- As_2O≡Ga• near Al₂O₃ on cation-terminated In₀.₅Ga₀.₅As(001), 0.5 Å into the In0.5Ga0.5As from interface 1, the upper cation-terminated (001) face of In0.5Ga0.5As against Al2O3, total charge +1, reaction: Ga-H + H in a bond of the channel → bare Ga + H2: r2SCAN meta-GGA (remark: one path at one site in one model; the bonds that change differ from those named; the reactants have a lower arrangement; not checked against measurements) energy of the initial state relative to the neutral dangling bond alone, H2 in the gas and a hole at the valence edge of In0.5Ga0.5As -0.24 eV